Computed values

NiPd3Zn4As4 (space group P-43m)
functional: DFT-r2SCAN
remark: doubtful
mixing energy relative to NiZnAs and PdZnAs in the F-43m structure: -8.243 meV/atom